Task: estimate the r2SCAN+rVV10 result for Fe₂Ga₂S₅ (space group R3̄m).
Answer: mean atomic volume 19.0 A^3/atom